DFT results

Within HSE06, KLa2NbO6 in C2/m is found to have a lowest optical phonon at the zone centre (negative if imaginary) of 91.59 cm⁻¹.

ZnSiPSb in Cc (biaxially strained by +1.5% in the (001) plane) was studied in PBEsol, where its lowest optical phonon at the zone centre (negative if imaginary) equals 68.77 cm⁻¹.

Within HSE06, CrB-type YGe (biaxially strained by -0.8% in the (001) plane) is found to have a lowest optical phonon at the zone centre (negative if imaginary) of 113.5 cm⁻¹.

Within PET-OMat-S (machine-learned potential), CdZn3Se3Te in Pmm2 (uniaxial [010] strain of +1.2%) is found to have an energy relative to the unstrained cell of 0.710 meV/atom and a uniaxial stress, positive in tension of 0.713 GPa.